Computed values

Within ωB97X-D3(BJ), gaseous GeCl2(NH3)⁻ (doublet, in loosely held pieces, anion of: amminedichlorogermanium) is found to have a shortest Ge-Cl distance of 2.317 Å and a Ge-N distance of 3.827 Å.

gaseous GeCl3(OSiMe3) was studied in PBE0-D3(BJ), where its shortest Ge-Cl distance (centre to ligand) equals 2.112 Å, its longest Ge-Cl distance (centre to ligand) equals 2.127 Å, its Ge-O distance (centre to ligand) equals 1.716 Å, its intrinsic atomic orbital charge on the central Ge equals 1.21 e and its Bader charge on the central Ge equals 2.15 e.